Simulation summary

| Crystal | Symmetry | Theory | Remark | Ratio of bulk modulus to shear modulus | Longitudinal sound velocity [km s⁻¹] | Transverse sound velocity [km s⁻¹] | Average elastic wave velocity vm [km s⁻¹] | θD [K] | Minimal lattice thermal conductivity (k_min) [W/(m·K)] |
|---|---|---|---|---|---|---|---|---|---|
| Sn2Pd6P | P-62m | r²SCAN | metallic, and in good metals electrons carry most of the heat | 3.45 | 4.57 | 2.09 | 2.36 | 278 | 0.76 |
| W2O2Te3Se4Cl8 | Cc | r²SCAN+U+rVV10 | - | 1.77 | 2.82 | 1.60 | 1.78 | 179 | 0.38 |
| Ni2CuSn4 | R-3m | r²SCAN | metallic, and in good metals electrons carry most of the heat | 2.08 | 4.45 | 2.41 | 2.69 | 302 | 0.73 |
| Zn4MgSc | F-43m | r²SCAN | metallic, and in good metals electrons carry most of the heat | 1.75 | 5.11 | 2.91 | 3.23 | 379 | 0.94 |
| Mn4SrO8 | C2/m | r²SCAN+U | - | 1.81 | 6.01 | 3.39 | 3.77 | 467 | 1.2 |
| Zn2Sc6CO | Fm-3m | r²SCAN | metallic, and in good metals electrons carry most of the heat | 1.24 | 7.24 | 4.51 | 4.97 | 573 | 1.4 |
| Bi2Y4AsS | P2/m | r²SCAN+rVV10 | metallic, and in good metals electrons carry most of the heat | 1.57 | 4.45 | 2.61 | 2.89 | 288 | 0.60 |
| LaCrO4(OH) | P21/c | r²SCAN | - | 2.85 | 5.01 | 2.45 | 2.75 | 347 | 0.99 |
| In3Mn2Zr3 | P-62m | r²SCAN | metallic, and in good metals electrons carry most of the heat | 1.76 | 4.66 | 2.65 | 2.94 | 321 | 0.74 |
| ZnSbF7 | Imma | r²SCAN | - | 1.41 | 3.02 | 1.82 | 2.01 | 239 | 0.59 |
| SrZn2As2O8 | P2_1/c | r²SCAN | - | 3.03 | 4.62 | 2.21 | 2.49 | 301 | 0.83 |
| Zn9Sc2La | R-3m | r²SCAN | metallic, and in good metals electrons carry most of the heat | 1.79 | 4.78 | 2.70 | 3.00 | 347 | 0.85 |